DFT results

H2K4S [#166]; r²SCAN+rVV10; cell volume per atom 28.2 Å^3/atom